{"formula": "tetragonal Hg₂PbP₂", "sg": "P4̄m2", "xc": "LDA", "elastic constant C33 [GPa]": 124.0, "elastic constant C44 [GPa]": 11.99}
{"formula": "tetragonal MgZr₂P₃Cl", "sg": "P4/mmm", "xc": "PBEsol", "elastic constant C33 [GPa]": 221.3, "elastic constant C44 [GPa]": 29.90, "Poisson's ratio (Hill average)": 0.275, "longitudinal speed of sound in a polycrystal [km/s]": 6.402, "transverse speed of sound in a polycrystal [km/s]": 3.569, "elastic Debye temperature [K]": 435.8}
{"formula": "LiCaInF6", "sg": "P-31c", "xc": "PBE", "elastic constant C33 [GPa]": 73.31, "elastic constant C44 [GPa]": 37.74, "Poisson's ratio (Hill average)": 0.297, "longitudinal speed of sound in a polycrystal [km/s]": 4.941, "transverse speed of sound in a polycrystal [km/s]": 2.656, "elastic Debye temperature [K]": 367.6}
{"formula": "γ-GaSe", "sg": "R3m", "xc": "r2SCAN+D3(BJ)", "elastic constant C33 [GPa]": 31.64, "elastic constant C44 [GPa]": 9.04}
{"formula": "trigonal Au₃AgIn", "sg": "P3m1", "xc": "LDA", "elastic constant C33 [GPa]": 204.0, "elastic constant C44 [GPa]": 11.82}
{"formula": "Cs4TiGeCl12", "sg": "R-3m", "xc": "PBEsol", "elastic constant C33 [GPa]": 21.09, "elastic constant C44 [GPa]": 5.51, "Poisson's ratio (Hill average)": 0.273, "longitudinal speed of sound in a polycrystal [km/s]": 2.409, "transverse speed of sound in a polycrystal [km/s]": 1.345, "elastic Debye temperature [K]": 144.3}
{"formula": "hexagonal caesium selenide", "sg": "P6₃/mmc", "xc": "PBE+D3", "elastic constant C33 [GPa]": 21.31, "elastic constant C44 [GPa]": 9.70}
{"formula": "tetragonal PbSnHf₂O₆", "sg": "P4/mmm", "xc": "PBEsol", "elastic constant C33 [GPa]": 347.9, "elastic constant C44 [GPa]": 64.84, "Poisson's ratio (Hill average)": 0.290, "longitudinal speed of sound in a polycrystal [km/s]": 5.598, "transverse speed of sound in a polycrystal [km/s]": 3.043, "elastic Debye temperature [K]": 420.3}
{"formula": "tetragonal SrAl₂ZrO₆", "sg": "P4/mmm", "xc": "PBEsol", "elastic constant C33 [GPa]": 381.2, "elastic constant C44 [GPa]": 147.7, "Poisson's ratio (Hill average)": 0.220, "longitudinal speed of sound in a polycrystal [km/s]": 8.509, "transverse speed of sound in a polycrystal [km/s]": 5.098, "elastic Debye temperature [K]": 779.6}
{"formula": "tetragonal Sr₂ScNbO₆", "sg": "P4/mmm", "xc": "PBE", "elastic constant C33 [GPa]": 273.9, "elastic constant C44 [GPa]": 64.29}
{"formula": "hexagonal lithium arsenide", "sg": "P6₃/mmc", "xc": "PBEsol", "elastic constant C33 [GPa]": 94.59, "elastic constant C44 [GPa]": 22.20, "Poisson's ratio (Hill average)": 0.158, "longitudinal speed of sound in a polycrystal [km/s]": 5.545, "transverse speed of sound in a polycrystal [km/s]": 3.533, "elastic Debye temperature [K]": 461.9}
{"formula": "hexagonal KSnAs", "sg": "P6₃mc", "xc": "r²SCAN", "elastic constant C33 [GPa]": 42.54, "elastic constant C44 [GPa]": 17.29, "Poisson's ratio (Hill average)": 0.234, "longitudinal speed of sound in a polycrystal [km/s]": 3.641, "transverse speed of sound in a polycrystal [km/s]": 2.147, "elastic Debye temperature [K]": 223.9}